1. amorphous HfO2 with 6.7 OH per nm², reaction SiMe2(nOct)(NMe2) → SiMe2(nOct)* + NMe2* (SiMe2(nOct)(NMe2) = (dimethylamino)dimethyl(octyl)silane), 2.39 nm² cell: HSE06-D3(BJ)//r2SCAN+rVV10 (remark: not checked against measurements; one patch of a glass that a learned potential made; other bonds change too) energy change of reaction from isolated reactants to adsorbed products -1.31 eV
2. clean Ru(0001), reaction RuO4 → RuO3* + O* at a full inhibitor layer of 1-octanethiol (bound by OctSH → C8H17S* + ½ H2; 5.7 per nm²), less one molecule per cell,, lateral cell area: 1.57 nm²: r2SCAN+rVV10 (remark: not checked against measurements; the reference layer relaxed to a lower form) energy change of reaction from isolated reactants to adsorbed products -4.42 eV
3. bare W(110), reaction [C6H6N]* + HfCpCl3 → Cl* + [C6H6N]Hf(C5H5)Cl2* (HfCpCl3 = trichloro(cyclopentadienyl)hafnium) at a full inhibitor layer of aniline (bound by aniline → C6H6N* + ½ H2; 2.7 per nm²), 1.48 nm² cell: optB88-vdW//r2SCAN+rVV10 (remark: not checked against measurements; an unconfirmed saddle) ETS relative to the separated reactants -0.41 eV, reaction barrier from the adsorbed state 0.45 eV
4. TiN(111), with a full layer of O in the places of the next N, and H on one O in three, carrying the product of Ru(chd)(CO)3 → Ru(chd)(CO)2* + CO, reaction Ru(chd)(CO)2* + H2 → RuH(CO)2(chd·H)* (and then RuC8H10O2 leaves to the gas), 0.93 nm² cell: optB88-vdW//r2SCAN+rVV10 (remark: not checked against measurements; a higher saddle may lie on the way; an unconfirmed saddle) reaction barrier from the adsorbed state 0.54 eV, ETS relative to the separated reactants 0.39 eV
5. clean Mo(110), reaction [C5H13O2Si]* + Mo(CO)6 → [C5H13O2Si]Mo(CO)5* + CO at a full inhibitor layer of trimethoxy(propyl)silane (bound by Si(nPr)(OMe)3 → SiC5H13O2* + CH2O* + ½ H2; 2.0 per nm²), 1.54 nm² surface unit cell, gas-phase pressure of 10 Pa: transition-state theory on rev-vdW-DF2//r2SCAN+rVV10 (remark: not checked against measurements; with estimated vibrations) log10 k_des (k_des in s⁻¹) for the gaseous product at 250 °C -0.1
6. amorphous SiO2 with 4.1 OH per nm², reaction O-H* + RuCpEt(CO)2 → O-Ru(C5H5)(CO)2* + C2H6 (RuCpEt(CO)2 = dicarbonyl(cyclopentadienyl)(ethyl)ruthenium) at a full inhibitor layer of acetic acid (bound by AcOH + OH* → C2H3O2* + H2O; 3.4 per nm²), less one molecule per cell,, 1.45 nm² cell, gas at 10 Pa: transition-state theory on rev-vdW-DF2//r2SCAN+rVV10 (remark: not checked against measurements; one patch of a glass that a learned potential made; the slab has a lower form; with estimated vibrations) log10 of the rate constant from the adsorbed state in s⁻¹ at 250 °C -1.1
7. clean Cu(111), bis(2,4-dimethylpentadienyl)ruthenium adsorbed on a full inhibitor layer of aniline (bound by aniline → C6H6N* + ½ H2; 5.4 per nm²), 1.48 nm² surface unit cell, gas-phase pressure of 10 Pa: transition-state theory on optB88-vdW//r2SCAN+rVV10 (remark: not checked against measurements; with estimated vibrations) log10(θ) at adsorption-desorption equilibrium for the intact molecule, 250 °C, reactions ignored -9.4